ScAl7N8 (Cm), interstitial P, an ordered alloy; DD-RSH-CAM (remark: the guest may have taken a host atom's site; this charge state isn't settled); nearest-neighbor P-N distance (charge state +5) 1.65 angstrom; nearest-neighbor P-Al distance (charge state -3) 2.21 angstrom
InN, P$_\text{In}$; DD-RSH-CAM; nearest-neighbor P-N distance (charge state +2) 1.71 angstrom; P displacement from the ideal lattice site, charge state +2 0.00 angstrom
c-BN, P$_\text{B}$; hybrid DFT (HSE06); nearest-neighbor P-N distance (charge state +2) 1.63 angstrom; P displacement from the ideal lattice site, charge state +2 0.00 angstrom; nearest-neighbor P-N distance (charge state +1) 1.66 angstrom; P displacement from the ideal lattice site, charge state +1 0.20 angstrom; nearest-neighbor P-N distance (charge state 0) 1.66 angstrom; P displacement from the ideal lattice site, charge state 0 0.31 angstrom
α-Si$_3$N$_4$ (P31c), P$_\text{Si}$, on the 6c site with 4 N neighbours at a mean 1.73 Å; hybrid DFT (HSE06) (remark: this charge state isn't settled); nearest-neighbor P-N distance (charge state -1) 1.67 angstrom; P displacement from the ideal lattice site, charge state -1 0.95 angstrom; nearest-neighbor P-N distance (charge state -3) 1.72 angstrom; P displacement from the ideal lattice site, charge state -3 0.88 angstrom; nearest-neighbor P-N distance (charge state -5) 1.90 angstrom; P displacement from the ideal lattice site, charge state -5 0.94 angstrom
Al$_3$YN$_4$ (Cm), P$_\text{i}$, an ordered alloy; hybrid DFT (HSE06) (remark: this charge state isn't settled); nearest-neighbor P-N distance (charge state -1) 1.67 angstrom